Calculated properties

formula, space group, system, method, remark, result
PbSi2, C2/m, on the lattice of SnSi2, DFT (LDA), doubtful, density of states within about 0.2 eV of the Fermi level 0.036 states/eV per atom
NbTaN, No. 8, ε_biax = +0.8% in the (001) plane, DFT-PBEsol, -, "density of states within about 0.2 eV of the Fermi level 0.379 states/eV per atom; energy relative to the unstrained cell 2.094 meV/atom; mean in-plane stress, positive in tension 3.427 GPa"
GeSiCSn, No. 160, -, r2SCAN+rVV10, -, density of states within about 0.2 eV of the Fermi level 0.177 states/eV per atom
NiPtGeSi, No. 6, ε_biax = +1.5% in the (001) plane, DFT-PBE, -, "density of states within about 0.2 eV of the Fermi level 0.341 states/eV per atom; energy relative to the unstrained cell 4.497 meV/atom; mean in-plane stress, positive in tension 3.277 GPa"
Ga3AlN2P2, P3m1, -2% biaxial strain in the (11-20) plane, DFT-PBEsol, -, "density of states within about 0.2 eV of the Fermi level 0.070 states/eV per atom; energy relative to the unstrained cell 8.691 meV/atom; mean in-plane stress, positive in tension -4.595 GPa"
PtMnGe, No. 131, -, DFT-PBEsol, -, density of states within about 0.2 eV of the Fermi level 0.484 states/eV per atom; spin polarisation near the Fermi level -10.00 %; largest spin moment on one atom 3.728 μB
NiO, -, "sheet, +2.4% uniaxial strain in its plane, at right angles to a shortest lattice vector", DFT-PBEsol, -, "density of states within about 0.2 eV of the Fermi level 0.709 states/eV per atom; spin polarisation near the Fermi level -40.31 %; largest spin moment on one atom 0.868 μB; energy relative to the unstrained cell 6.722 meV/atom; uniaxial stress, positive in tension 2.395 N/m"
FeSrCO2, No. 123, -3% uniaxial deformation along [001], PW91+U, -, "density of states within about 0.2 eV of the Fermi level 0.232 states/eV per atom; spin polarisation near the Fermi level 17.92 %; largest spin moment on one atom 3.042 μB; energy relative to the unstrained cell 7.290 meV/atom; uniaxial stress, positive in tension -6.508 GPa"
rock-salt ZrN, No. 225, "biaxially strained by +3% in the (001) plane, cell otherwise fixed", DFT-PBEsol, -, density of states within about 0.2 eV of the Fermi level 0.357 states/eV per atom; mean Fermi velocity 9.550 10⁵ m/s
WHfC2, No. 166, -, rSCAN, -, density of states within about 0.2 eV of the Fermi level 0.266 states/eV per atom; mean Fermi velocity 6.344 10⁵ m/s
Bi2SnPb, No. 160, -, PBE+D3(BJ), -, density of states within about 0.2 eV of the Fermi level 0.342 states/eV per atom; mean Fermi velocity 3.462 10⁵ m/s
WNbCN, No. 156, -, DFT-PBEsol, -, density of states within about 0.2 eV of the Fermi level 0.140 states/eV per atom
La8Te, No. 189, -, DFT-PBEsol, -, density of states within about 0.2 eV of the Fermi level 1.491 states/eV per atom
CuCo, No. 187, "+1.6% [11-20] uniaxial strain, lateral dimensions fixed", DFT-PBEsol, -, density of states within about 0.2 eV of the Fermi level 1.047 states/eV per atom; mean Fermi velocity 3.107 10⁵ m/s; spin polarisation near the Fermi level -68.07 %; largest spin moment on one atom 1.706 μB; energy relative to the unstrained cell 1.614 meV/atom
rock-salt LaTe, Fm-3m, -, DFT (LDA), -, density of states within about 0.2 eV of the Fermi level 0.642 states/eV per atom; mean Fermi velocity 6.969 10⁵ m/s; shear modulus (Hill average) 24.32 GPa; Young's modulus (Hill average) 65.13 GPa; elastic constant C11 175.4 GPa; elastic constant C12 13.43 GPa
AlPtCo2, No. 47, ε_biax = -1.6% in the (100) plane, DFT-PBEsol, -, "density of states within about 0.2 eV of the Fermi level 1.152 states/eV per atom; mean Fermi velocity 2.324 10⁵ m/s; spin polarisation near the Fermi level -60.21 %; largest spin moment on one atom 1.117 μB; energy relative to the unstrained cell 8.945 meV/atom; mean in-plane stress, positive in tension -7.338 GPa"
PdTi3Si4, No. 6, -, DFT (LDA), -, density of states within about 0.2 eV of the Fermi level 0.693 states/eV per atom
NbTiZr2C2Si2, No. 25, -, DFT-PBE, -, density of states within about 0.2 eV of the Fermi level 0.520 states/eV per atom
Ti2SSe3, -, "two-dimensional (2D) nanosheet, uniaxial strain of +1.5% in the sheet plane, transverse to the shortest primitive vector, no Poisson relaxation", GFN1-xTB (tight binding), -, "density of states within about 0.2 eV of the Fermi level 0.399 states/eV per atom; energy relative to the unstrained cell 0.786 meV/atom; uniaxial stress, positive in tension 0.535 N/m"
InV2C, No. 194, -, WC, -, density of states within about 0.2 eV of the Fermi level 0.643 states/eV per atom
NiAgCu2In2, P-6m2, -, WC, -, density of states within about 0.2 eV of the Fermi level 0.331 states/eV per atom
TaZrSi2, No. 47, -, DFT-PBE, -, density of states within about 0.2 eV of the Fermi level 0.528 states/eV per atom; shear modulus (Hill average) 66.50 GPa; Young's modulus (Hill average) 172.9 GPa; Poisson's ratio (Hill average) 0.300; longitudinal speed of sound in a polycrystal 5.379 km/s; transverse speed of sound in a polycrystal 2.876 km/s
rock-salt SiC, No. 225, -, DFT-PBE, -, density of states within about 0.2 eV of the Fermi level 0.153 states/eV per atom; mean Fermi velocity 4.992 10⁵ m/s; energy relative to the R3m structure 743.3 meV/atom
ZrHf, No. 187, at a pressure of 6 GPa, DFT-PBEsol, -, density of states within about 0.2 eV of the Fermi level 0.887 states/eV per atom; mean Fermi velocity 3.054 10⁵ m/s